Simulation summary

GdSeO$_{3}$Cl (No. 62), F dopant on an O site (FO) (2-fold site), 1-in-12 replacement by r²SCAN -> net spin magnetization integrated over the cell 29 Bohr magnetons, highest spin magnetic moment among all atomic sites 6.919 Bohr magnetons
Zn$_{2}$SiO$_{4}$ (No. 122), Pd dopant on a Zn site (PdZn), 1-in-12 replacement by TASK -> net spin magnetization integrated over the cell 1.996 Bohr magnetons, highest spin magnetic moment among all atomic sites 1.437 Bohr magnetons
Na$_{4}$NpO$_{5}$ (No. 87), P dopant on an O site (PO) (6-fold site), 1-in-20 replacement by r²SCAN -> net spin magnetization integrated over the cell 5.001 Bohr magnetons, highest spin magnetic moment among all atomic sites 1.262 Bohr magnetons
Ba2Mg2Sb2O (P63/mmc), neutral Ba vacancy (6-fold site), 42-atom cell by HSE (remark: doubtful) -> net spin magnetization integrated over the cell 0.500 Bohr magnetons, highest spin magnetic moment among all atomic sites 0.062 Bohr magnetons
MgBeSe$_{2}$ (No. 122), Sb dopant on a Se site (SbSe), 1-in-16 replacement by r²SCAN -> net spin magnetization integrated over the cell 0.999 Bohr magnetons, highest spin magnetic moment among all atomic sites 0.296 Bohr magnetons
galena (PbS) (Fm-3m), Ir substituting for Pb, 1 in 16 by HSE (remark: doubtful) -> net spin magnetization integrated over the cell 0.999 Bohr magnetons
SbTaO$_{4}$ (No. 52), Mo dopant on a Ta site (MoTa), 1-in-8 replacement by r²SCAN -> net spin magnetization integrated over the cell 1 Bohr magnetons
Mg$_{3}$Pb$_{4}$S$_{3}$Se$_{4}$ (No. 8), Sb dopant on a Se site (SbSe) (site 4 of 4), 1-in-12 replacement by GGA-PBEsol (remark: doubtful: the moment doesn't fit the electron count, so bands are partly filled on this k-mesh) -> net spin magnetization integrated over the cell 0.554 Bohr magnetons, highest spin magnetic moment among all atomic sites 0.113 Bohr magnetons